RhAl2 (Fm-3m, cubic)
functional: r2SCAN
density: 5.264 g/cm³
mean distance to the nearest neighbour: 2.523 Å
lattice constant a: 5.828 Å
mean distance from the Al site to its 4 nearest neighbours: 2.523 Å